Formula; Space group; Method; Remark; Result; expt.
KVMoF6; Pmmm; r²SCAN+U; -; V/N 15.7 Å³/atom; -
BaMnAs2; Pmm2; r2SCAN meta-GGA; -; V/N 25.9 Å³/atom; -
Rb4EuSi2Te6; C2; DFT (PBE); -; formation enthalpy -0.87 eV atom⁻¹; -
SrCaAg; Pnma; r2SCAN meta-GGA; -; formation enthalpy -0.21 eV atom⁻¹; -
CsSnN; F-43m; vdW-DF3-opt2; -; formation enthalpy -0.06 eV atom⁻¹; -
Zr5HgZn4; R-3m; r2SCAN meta-GGA; -; "D_calc 8.00 g/cm^3; energy above the lowest-energy combination of other phases 32 meV per atom; E_coh 3.76 eV atom⁻¹; DOS at the Fermi level 0.20 per eV per atom"; -
DyTiO3Cl; C2/m; r2SCAN meta-GGA; 4f moments left out; magnetic moment per atom 0.00 μB per atom; -
AlB3O6; P-1; r²SCAN+rVV10; -; magnetic moment per atom 0.00 μB per atom; -
NaCrS2; Fd-3m; r2SCAN meta-GGA; -; "maximum local magnetic moment 2.86 μB; saturation magnetic polarisation Js 0.50 T"; NaCrS2 (R-3m): ordered moment = 2.48 μB (for Cr, powder neutron diffraction)
LiBi2OsO6; R3; HSE06 hybrid DFT; -; "theoretical smallest direct gap 2.27 eV; D_calc 9.13 g/cm^3"; -
Rb2Pb2S3; I213; r²SCAN+rVV10; -; magnetic moment per atom 0.00 μB per atom; -
CuNi(TeO3)2; P21/c; r2SCAN meta-GGA; -; "largest altermagnetic band splitting 0.21 eV; avg. altermagnetic splitting ΔE_avg 0.030 eV; energy by which the lowest altermagnetic ordering is favored over its best non-AM competitor 0.3 meV per magnetic atom"; -